Simulation summary

Within DD-PBE0 on HSE06 geometries, a F_O-Hᵢ pair in α-Al₂O₃ (R-3c, #167) (charge -1, spin 1/2, about C1 symmetry, nucleus: Al with 1 H at 1.58 Å and 5 O at 1.88 to 2.15 Å, 3.6 Å from the atom with the most spin) (remark: this charge is never the stable one) is found to have a ²⁷Al quadrupolar coupling constant of -14.8 MHz and a site spin magnetisation (Voronoi-cell integration) of 0.041 electrons.
Within PBEsol on HSE06 geometries, the C_Al defect in wurtzite AlN (P6₃mc, #186) (charge +2, spin 1/2, about Cs symmetry, nucleus: Al with 4 N at 1.87 to 1.90 Å, 1.9 Å from the atom with the most spin) is found to have a ²⁷Al quadrupolar coupling constant of 4.81 MHz and a site spin magnetisation (Voronoi-cell integration) of 0.003 electrons.